## low-density a-InGaZnO<sub>4</sub> model with ρ = 4.75 g·cm⁻³, O atom (bonded to 2 In and 1 Zn at 1.91 to 2.19 Å), non-defective cell, melt-quench realization 6
LAK on r2SCAN geometries results
remark: such values missed their lab check; a learned potential made the glass
nuclear quadrupole coupling constant C_Q of ¹⁷O: 3.69 MHz